Calculated properties

Q: What does B2GP-PLYP-D3(BJ)//ωB97X-D3(BJ) give for gaseous VCl3(NEt2)⁺ (singlet, cation of: trichloro(diethylamido)vanadium) (remark: the ion is at best metastable)?
A: The electronic energy of the triplet state with respect to the singlet state is 1.52 eV.